Computed values

## BaPO3 (No. 14)
DFT (PBE) results
net magnetic moment: 0.00 μB/atom

## Na6TiI8 (No. 225)
DFT (r2SCAN) results
remark: the magnetic order is undecided
net magnetic moment: 0.13 μB/atom

## K2CeF6 (No. 164)
DFT (r2SCAN) results
net magnetic moment: 0.00 μB/atom

## RbAuCl2 (No. 121)
r2SCAN+rVV10 results
net magnetic moment: 0.00 μB/atom

## BaCu2GeO4 (No. 23)
hybrid DFT (HSE06) results
net magnetic moment: 0.00 μB/atom

## MgCdI4 (Cm)
r2SCAN+rVV10 results
net magnetic moment: 0.00 μB/atom

## TiRhP (No. 62)
DFT (r2SCAN) results
net magnetic moment: 0.00 μB/atom

## Mn2Os (No. 227)
DFT (PBE) results
net magnetic moment: 0.35 μB/atom

## FePt5As (No. 123)
DFT (r2SCAN) results
net magnetic moment: 0.00 μB/atom

## CsKCr2Te4 (No. 166)
DFT (r2SCAN) results
net magnetic moment: 0.00 μB/atom

## Na2TeBr6 (P-31m)
r2SCAN+rVV10 results
net magnetic moment: 0.00 μB/atom

## CsLi3F4 (P-62c)
DFT (PBE) results
net magnetic moment: 0.00 μB/atom

## ErCu4Cd (No. 216)
DFT (PBE) results
remark: 4f moments left out
net magnetic moment: 0.00 μB/atom

## TlAuTe2 (No. 127)
DFT (r2SCAN) results
net magnetic moment: 0.00 μB/atom

## AgRuF6 (R-3)
DFT (PBE) results
net magnetic moment: 0.00 μB/atom

## CrNi4Cu2Si (I4/mmm)
DFT (PBE) results
net magnetic moment: 0.45 μB/atom